Computed values

LDA predicts that Al/Ta co-doped tetragonal ZrO<sub>2</sub> (P42/nmc) with 12.5% Al and 12.5% Ta on the cation sites (zero external stress, random alloy modelled by one Zr<sub>24</sub>Al<sub>4</sub>Ta<sub>4</sub>O<sub>64</sub> SQS) (remark: not checked against measurements; the tetragonal cell is distorted, and is tetragonal only on average; the cell is held, and may deform if free) has a one third of the trace of the optical dielectric tensor of 5.38. HSE06 on r2SCAN geometries predicts that an H atom (of a hydroxyl; nearest O at 0.974 and 1.82 Å; its O has Ga at 1.86 Å (which has 4 O)) at interstitial H (charge -1; as a hydroxyl; nearest metals Ga at 2.2 Å, Ga at 2.3 Å, Ga at 2.6 Å, Zn at 2.7 Å and Ga at 2.8 Å) in a-InGaZnO<sub>4</sub> cooled at a rate of 270 × 10¹² K/s (remark: such values missed their lab check, which had only other elements; a learned potential made the glass; metals trap two of the electrons, and in HSE06 such forms are almost never as stable as charge +1; includes a lasting rearrangement of the glass) has a ²H quadrupolar coupling constant (C_Q) of 0.265 MHz and an EFG tensor asymmetry of 0.12.